Calculated properties

Q: What does RPBE give for the (0001) surface of Nb2S6Ti (P3m1)?
A: The adsorption energy of CO calculated with the RPBE functional is -0.03 eV, the adsorption energy of COOH calculated with the RPBE functional is -0.06 eV and the difference in adsorption energies ΔΔE_ads(CO − COOH) at the RPBE level is 0.03 eV.

Task: estimate the HSE06 result for Ac3LaO6 (P-3m1).
Answer: calculated minimum direct band gap 5.27 eV, calculated Eg^SOC 4.97 eV, density ρ 8.57 g/cm^3 and energy above the convex hull of competing phases 9 meV per atom

Task: estimate the r²SCAN result for CaO5PtSi (P-1).
Answer: calculated electronic band gap 1.14 eV

Q: What does r2SCAN+rVV10 give for the (130) surface of KCuHfS3 (Cmcm)?
A: The surface energy per unit area is 0.58 J/m².